LDA run on ScIn2AlN4 (R-3m, no. 166), neutral O interstitial, supercell size: 32 atoms, reference: pure elements (remark: doubtful: it includes the strain energy of another functional's geometry) finished: defect formation enthalpy ΔHf = -0.51 eV
r2SCAN run on V3Cr5 (Cmmm, no. 65), neutral vanadium-on-Cr antisite (site 3 of 3), V-rich environment, 32 atoms per supercell finished: defect formation enthalpy ΔHf = 0.04 eV
HSE06 run on BaAu2SiSe4 (I222, no. 23), neutral vacant Se site, supercell size: 32 atoms, reference: pure elements (remark: doubtful: it includes the strain energy of another functional's geometry) finished: defect formation enthalpy ΔHf = 1.62 eV
PBEsol run on ZrMo3C2N2 (C2/m, no. 12), neutral Mo-on-N antisite, supercell size: 32 atoms, reference: pure elements finished: defect formation enthalpy ΔHf = 8.07 eV